When Cu₃Se₂ [#155] (keeping the Pd₃Se₂ lattice) is calculated with LAK, the near-Fermi-level density of states (DOS, window half-width ≈ 0.2 eV) is 1.003 states/eV per atom. We ran DFT-r2SCAN on ordered Cd₂PtIn₀.₅Al₀.₅ [#187] and found that its cell volume per atom is 19.4 Å3/atom.